Calculated properties

hydroxylated monoclinic HfO2(-111), with 2.3 terminal OH and 2.3 bridging OH per nm², surface Hf atom (bonded to 6 O, and to Cl of the adsorbate; 1.6 Å below the adsorbate-free surface's top heavy atom) beside intact adsorbed SiMe3Cl, coverage 0.76 per nm² | PBEsol ΔSCF on r2SCAN+rVV10 geometries (remark: its lab check passed, but had no case like this; at best metastable, as a reacted form is lower; less sure for a transition metal in a compound) | Hf 4f7/2 core-level shift with respect to the substrate line 0.27 eV